First-principles data

Task: estimate the GGA-PBE result for orthorhombic WMo (100) (Cmmm) (7.8 Å thin film) (remark: doubtful: the k-mesh, or the interpolation on it, may be too coarse).
Answer: density of states N(E) averaged over approximately EF ± 0.2 eV 1.278 states/eV per atom

Task: estimate the LDA result for a 2D sheet of orthorhombic SnGeSe2 (Pmc2_1) (3-layer slab).
Answer: cleavage energy 0.48 J m⁻²

Task: estimate the GGA-PBE result for orthorhombic Cd3SSe2 (110) (Cmc2_1) (4.2 Å thin film).
Answer: E_vac − E_CBM 3.80 eV

Task: estimate the LDA result for hexagonal lithium borocarbide (11-20) (P6_3/mmc) (6.9 Å thin film).
Answer: E_vac − E_CBM 3.70 eV

Task: estimate the GGA-PBEsol result for orthorhombic TaW (100) (Cmmm) (4.8 Å thin film) (remark: doubtful).
Answer: density of states N(E) averaged over approximately EF ± 0.2 eV 1.312 states/eV per atom

Task: estimate the MACE-MPA-0+D3(BJ) (machine-learned potential) result for monoclinic Y2GeSiO7 (Cm).
Answer: E_f -3.14 eV/atom

Q: What does PET-MAD-S 1.6 (machine-learned potential) give for orthorhombic Ba2PtH6 (110) (Cmce) (8.2 Å thin film)?
A: The specific surface energy is 0.58 J m⁻².

Task: estimate the SevenNet-0 (machine-learned potential) result for orthorhombic In2Sn2O6IBr (Fmmm).
Answer: volume 17.2 Å³/atom

Q: What does HSE03 give for t-hafnium(IV) oxide?
A: The theoretical bandgap energy is 6.07 eV.
As measured, HfO2 (phase not stated) has a band gap of 5.8 eV (approximate).

Q: What does rev-vdW-DF2 give for a neutral vacant tungsten site (Va_W) in trigonal WMoSe2Te2 (P3m1) (24-atom cell, chemical potentials of the pure elements)?
A: The E_form is 2.97 eV.

Task: estimate the GGA-PBE result for the (110) surface of zinc-blende SiGe (F-43m) (11.9 Å film, hydrogen-capped).
Answer: nucleus-to-nucleus film thickness excluding hydrogen atoms 9.852 Å and shortest distance between non-H atoms 2.410 Å

Task: estimate the GGA-PBE result for rhombohedral SnSiGe2 (R3m).
Answer: cell parameter a 4.175 Å, lattice constant c 20.53 Å, theoretical density 4.693 g/cm3, average nearest-neighbor distance ⟨dNN⟩ 2.493 Å and shortest distance between non-H atoms 2.421 Å